Computed values

## Li3LaSb2 (space group P-3m1), no spin
r²SCAN+rVV10 results
modulus of rigidity: 33.4 GPa
Young's modulus: 80.1 GPa

## Cd4RbAs3 (space group R-3m)
r²SCAN+rVV10 results
modulus of rigidity: 22 GPa
Young's modulus: 55 GPa